Calculated properties

We ran r2SCAN+U shifted to the HSE06 gap on triclinic lead vanadium oxide (Pb2V3O9) (P1) and found that its zero-frequency electronic refractive index is 2.21, its electronic dielectric constant is 4.88, its n(589 nm) is 2.28, its optical birefringence (λ → ∞) is 0.045, its Δn(589 nm) is 0.051 and its reciprocal dispersive power is 23.

We ran r2SCAN+U shifted to the HSE06 gap on LiCaWF8 (I-4) and found that its zero-frequency electronic refractive index is 1.58, its electronic dielectric constant is 2.50, its n(589 nm) is 1.60, its optical birefringence (λ → ∞) is 0.051, its Δn(589 nm) is 0.054 and its reciprocal dispersive power is 55.

We ran r2SCAN+rVV10 shifted to the HSE06 gap on triclinic C13H11N3O2S (P-1) and found that its zero-frequency electronic refractive index is 1.82, its electronic dielectric constant is 3.30, its n(589 nm) is 1.87, its optical birefringence (λ → ∞) is 0.233, its Δn(589 nm) is 0.262 and its reciprocal dispersive power is 19.

We ran r2SCAN+rVV10 shifted to the HSE06 gap on cubic Rb3NbPo4 (I-43m) and found that its zero-frequency electronic refractive index is 2.58, its electronic dielectric constant is 6.65, its n(589 nm) is 3.11, its optical absorption edge at 1 μm⁻¹ (direct transitions only) is 1.45 eV, its calculated offset of the absorption onset above the band gap is 0.00 eV and its optical absorption edge at 10 μm⁻¹ (direct transitions only) is 1.92 eV.

We ran r2SCAN+rVV10 shifted to the HSE06 gap on orthorhombic lithium barium thulium telluride (LiBaTmTe3) (Cmcm) and found that its zero-frequency electronic refractive index is 2.64, its electronic dielectric constant is 6.95, its n(589 nm) is 2.96, its optical birefringence (λ → ∞) is 0.081, its Δn(589 nm) is 0.250 and its optical absorption edge at 1 μm⁻¹ (direct transitions only) is 2.19 eV.

We ran r2SCAN shifted to the HSE06 gap on triclinic Na4NpO4(OH)3·2H2O (P-1) and found that its zero-frequency electronic refractive index is 1.65, its electronic dielectric constant is 2.71, its n(589 nm) is 1.67, its optical birefringence (λ → ∞) is 0.154, its Δn(589 nm) is 0.168 and its reciprocal dispersive power is 30.

We ran r2SCAN+rVV10 shifted to the HSE06 gap on monoclinic rubidium yttrium plutonium selenide (Rb3Y2PuSe6) (C2/m) and found that its zero-frequency electronic refractive index is 2.13, its electronic dielectric constant is 4.54, its n(589 nm) is 2.21, its optical birefringence (λ → ∞) is 0.112, its Δn(589 nm) is 0.143 and its optical absorption edge at 1 μm⁻¹ (direct transitions only) is 3.03 eV.

When PuBr3-type neodymium(III) bromide is calculated with r2SCAN+rVV10 shifted to the HSE06 gap, the zero-frequency electronic refractive index is 2.07, the electronic dielectric constant is 4.27, the n(589 nm) is 2.13, the optical birefringence (λ → ∞) is 0.100, the Δn(589 nm) is 0.112 and the reciprocal dispersive power is 24.

We ran r2SCAN+rVV10 shifted to the HSE06 gap on tetragonal Cs4U(SCN)8 (P4/n) and found that its zero-frequency electronic refractive index is 1.75, its electronic dielectric constant is 3.08, its n(589 nm) is 1.80, its optical birefringence (λ → ∞) is 0.029, its Δn(589 nm) is 0.031 and its reciprocal dispersive power is 20.

When triclinic C9H6N2O (P-1) is calculated with r2SCAN+rVV10 shifted to the HSE06 gap, the zero-frequency electronic refractive index is 1.75, the electronic dielectric constant is 3.07, the n(589 nm) is 1.80, the optical birefringence (λ → ∞) is 0.337, the Δn(589 nm) is 0.389 and the reciprocal dispersive power is 21.

We ran r2SCAN+U+rVV10 shifted to the HSE06 gap on Co5FeO12 (C2/m) and found that its zero-frequency electronic refractive index is 2.91, its electronic dielectric constant is 8.48, its n(589 nm) is 3.50, its optical birefringence (λ → ∞) is 0.749, its Δn(589 nm) is 1.137 and its optical absorption edge at 1 μm⁻¹ (direct transitions only) is 2.21 eV.

We ran r2SCAN+rVV10 shifted to the HSE06 gap on Ba8RhAs3Cl4 (R-3m) and found that its zero-frequency electronic refractive index is 2.55, its electronic dielectric constant is 6.48, its n(589 nm) is 3.64, its optical birefringence (λ → ∞) is 0.083, its Δn(589 nm) is 0.555 and its optical absorption edge at 1 μm⁻¹ (direct transitions only) is 2.02 eV.

We ran r2SCAN shifted to the HSE06 gap on orthorhombic potassium palladium uranium sulfide (K2Pd3US6) (Fmmm) and found that its zero-frequency electronic refractive index is 2.55, its electronic dielectric constant is 6.52, its n(589 nm) is 2.47, its optical birefringence (λ → ∞) is 0.287, its Δn(589 nm) is 0.079 and its optical absorption edge at 1 μm⁻¹ (direct transitions only) is 1.76 eV.

When Cs2CaCdI6 (P-3m1) is calculated with r2SCAN+rVV10 shifted to the HSE06 gap, the zero-frequency electronic refractive index is 1.95, the electronic dielectric constant is 3.81, the n(589 nm) is 2.02, the optical birefringence (λ → ∞) is 0.017, the Δn(589 nm) is 0.029 and the reciprocal dispersive power is 19.

When triclinic C6H18N16O6 (P-1) is calculated with r2SCAN+rVV10 shifted to the HSE06 gap, the zero-frequency electronic refractive index is 1.81, the electronic dielectric constant is 3.28, the n(589 nm) is 1.92, the optical birefringence (λ → ∞) is 0.570, the Δn(589 nm) is 0.777 and the optical absorption edge at 1 μm⁻¹ (direct transitions only) is 2.90 eV.

When orthorhombic cesium iron sulfide (Cs3Fe2S4) (Pnma) is calculated with r2SCAN+rVV10 shifted to the HSE06 gap, the zero-frequency electronic refractive index is 2.10, the electronic dielectric constant is 4.41, the n(589 nm) is 2.24, the optical birefringence (λ → ∞) is 0.205, the Δn(589 nm) is 0.317 and the reciprocal dispersive power is 7.3.